Computed values

formula & space group & functional & ΔE_f [eV per atom] \\
\hline
SrMgAl3 & #119 & DFT-r2SCAN & -0.23 \\
Mg2HfO4 & #12 & RPA@r2SCAN & -3.28 \\